Simulation summary

zinc-blende GaP (space group F-43m), Si on Ga's site next to a vacancy of P, charge -1, spin 1/2, about C1 symmetry, nucleus: P with 4 Ga at 2.35 to 2.39 Å, 2.39 Å from the atom with the most spin / PBEsol on HSE06 geometries (remark: a lower, rearranged state exists; the isotropic part lacks core polarization; in a test radical the isotropic part was over 25% off the all-electron value) / ³¹P Fermi contact hyperfine constant 122 MHz / ³¹P anisotropic hyperfine coupling constant b (A∥ = a + 2b) 14.7 MHz